First-principles data

According to r²SCAN, an O atom (bonded to 1 In, 1 Ga and 1 Zn; 3.22 Å from the defect) at an O vacancy with one H 2.6 Å away (charge -1; as H on metal; the missing O was bonded to 2 In and 2 Zn; the metals nearest to the vacant site are In at 1.6 Å, In at 2.0 Å, Zn at 2.2 Å, Zn at 2.3 Å and Ga at 3.4 Å) in low-density amorphous structure of InGaZnO<sub>4</sub> at 5.24 grams per cubic centimetre (remark: such values missed their lab check; a learned potential made the glass; metals trap two of the electrons, and in HSE06 such forms are almost never as stable as charge +1) has a quadrupole coupling C_Q of ¹⁷O of 4.93 MHz and a field-gradient asymmetry η of 0.60. According to LAK on r2SCAN geometries, an O atom (bonded to 1 In and 3 Zn; 2.82 Å from the defect) at an O vacancy holding one H (charge +1; as H on metal; the missing O was bonded to 2 In and 2 Zn; nearest metals Zn at 1.9 Å, In at 2.0 Å, Zn at 2.3 Å, In at 2.4 Å and Zn at 3.3 Å) in amorphous In-Zn-O with In:Zn = 1:2 (remark: such values missed their lab check; a learned potential made the glass) has a quadrupole coupling C_Q of ¹⁷O of 1.49 MHz. At the HSE06 on r2SCAN geometries level, an O atom (bonded to 1 Ga and 2 Zn; 2.85 Å from the defect) at interstitial H (charge -1; as H on metal; nearest metals Zn at 1.7 Å, Zn at 1.7 Å, Ga at 2.5 Å, Ga at 3.1 Å and Ga at 3.3 Å) in amorphous Ga-Zn-O with Ga:Zn = 2:1 (remark: such values missed their lab check; a learned potential made the glass; usually not the lowest form at this charge; includes a lasting rearrangement of the glass) shows a quadrupole coupling C_Q of ¹⁷O of 5.15 MHz. According to HSE06 on r2SCAN geometries, an O atom (bonded to 3 In and 1 Zn; 2.02 Å from the defect) at an O vacancy holding two H (charge +2; as one H on metal and a hydroxyl; the missing O was bonded to 3 In; nearest metals In at 2.1 Å, In at 2.1 Å, In at 2.2 Å, In at 3.0 Å and In at 3.5 Å) in amorphous multicomponent oxide with In, Ga and Zn cations in a mole ratio of 4:1:1 (remark: such values missed their lab check; a learned potential made the glass; the structure isn't a minimum in HSE06; the sign means little, as η is near 1) has a quadrupole coupling C_Q of ¹⁷O of -2.08 MHz.